Computed values

Calculations on the (102) surface of monoclinic Na$_{2}$Ta$_{5}$N$_{8}$ (#10) with r2SCAN yield a work function of 2.63 eV.